Computed values

r2SCAN predicts that an Al2MnS2Se2(12-1) slab in C2 (Al2MnS2Se2-terminated, with Al2MnS2Se2 beneath) has a mean surface energy of 0.68 J/m², a filled surface states above valence top of 0.83 eV, an empty surface states below conduction bottom of 0.46 eV and a mean tensile surface stress averaged over directions of 0.1 N/m.

r2SCAN gives a CuGeSc(11-21) slab in P-62m (CuGe-terminated, with Sc beneath) a work function of 3.92 eV.

r2SCAN gives a rock salt CNb(110) slab (CNb-terminated, with CNb beneath) a tensile surface stress averaged over directions of 1.8 N/m.

r2SCAN gives LiO4V2 in Fd-3m a magnetisation of 0.51 T and a spin polarisation at Fermi level of 99 %.

r²SCAN+U gives a CoCs2F6(110) slab in Fm-3m (terminated by 2 F, with Cs2CoF2 beneath, from the bulk band edges) an ionization potential of 8.19 eV.

In experiments on O3Y2 (Ia-3), the electron affinity is 1.84 eV. HSE06 gives a cubic O3Y2(110) slab (YO2-terminated, with O, 2 Y, O, YO2 and YO3 beneath, from the bulk band edges) an electron affinity of 0.33 eV.

r2SCAN gives the (100) surface of B20 RhSi in P213 (ending in RhSi over RhSi) a tensile surface stress averaged over directions of 2.3 N/m.

r²SCAN with HSE06 band edges gives a Hf interstitial in OII-HfO2 (remark: further charges may be stable) a unpaired electrons (charge +4) of 0.00, a unpaired electrons (charge +3) of 1 and a unpaired electrons (charge +2) of 0.00.

r2SCAN predicts that the (11-20) surface of Cu3VTe3S in R3m (ending in Te (out of CuTe) over Cu (out of CuTe) and CuVTeS, from the bulk band edges) has an electron affinity of 3.80 eV.

HSE06 predicts that a F6LiTa(01-12) slab in R-3 (F-terminated, with 2 F beneath, from the bulk band edges) has an ionization potential of 12.11 eV.

HSE06 gives a Cu2O4Zn(111) slab in Fd-3m (Zn-terminated, with 3 O beneath, from the bulk band edges) an ionization potential of 8.58 eV.

r2SCAN predicts that the (100) surface of L12 Mg3In in Pm-3m (ending in MgIn over 2 Mg and, on the other side, ending in 2 Mg over MgIn) has a mean surface energy of 0.80 J/m² and a mean tensile surface stress averaged over directions of 0.9 N/m.